Sn2Ge2SSe3 (Pm, monoclinic) (+2.4% uniaxial deformation along [100]) was studied in GW (G₀W₀@PBEsol) (remark: doubtful: the k-points may have missed a band edge, or a crossing of bands), where its computed band-gap energy equals 0.87 eV.
Within PBE, anatase-type zirconium oxide is found to have a theoretical density of 4.674 g/cm3, a mean nearest-neighbour distance of 2.084 Å, a cell length a of 4.032 Å, a c lattice constant of 10.77 Å and a minimum pair distance r_min around Zr sites of 2.084 Å. As measured, ZrO2 (phase not stated) has a density of 6.1 g/cm³ (ceramic, hot isostatically pressed).
Within PET-OMat-S (machine-learned potential), Si5C4Ge (Imm2, orthorhombic) (-0.75% biaxial strain parallel to (001)) is found to have an energy difference ΔE with respect to the unstrained lattice of 1.290 meV per atom and a mean in-plane stress σ∥ (positive = tensile) of -2.343 GPa.
A 2D form of SnZrTe4 (both in-plane lattice constants changed by +1%) was studied in PBE+rVV10L, where its density of states N(E) averaged over approximately EF ± 0.2 eV equals 0.359 states/eV per atom.
NbTiGe2 (Cmmm) was studied in LDA, where its density of states N(E) averaged over approximately EF ± 0.2 eV equals 0.527 states/eV per atom and its average Fermi velocity equals 4.145 10⁵ m/s.
Within PBE, InGaPAs (R3m) (-1.5% biaxial strain in the (0001) plane) is found to have an energy difference ΔE with respect to the unstrained lattice of 4.970 meV per atom and a mean in-plane stress σ∥ (positive = tensile) of -2.115 GPa.
Within r2SCAN, RbCoAs3O9 (P1, triclinic) is found to have a max. atomic spin moment ms of 2.720 μB.
Within PET-MAD-S 1.6 (machine-learned potential), Cd2SnGeO6 (R3) (+0.5% biaxial strain in the (0001) plane) is found to have an energy difference ΔE with respect to the unstrained lattice of 0.649 meV per atom and a mean in-plane stress σ∥ (positive = tensile) of 1.854 GPa.
Within MACE-MPA-0 (machine-learned potential), B6N5P (Cm, monoclinic) (biaxially strained by +2.4% in the (001) plane, cell otherwise fixed) is found to have an energy difference ΔE with respect to the unstrained lattice of 17.36 meV per atom and a mean in-plane stress σ∥ (positive = tensile) of 15.96 GPa.
Co3Ni4Cu3 (P3m1, trigonal) (-2% biaxial strain parallel to (0001)) was studied in PBEsol, where its V/N equals 10.4 A^3/atom.
Na3F2Cl (C2/c, monoclinic) was studied in PBEsol, where its V/N equals 15.9 A^3/atom.
hafnium zirconate (P21, monoclinic) (-1.2% biaxial strain parallel to (001)) was studied in HSE06@PBE, where its computed band-gap energy equals 6.12 eV.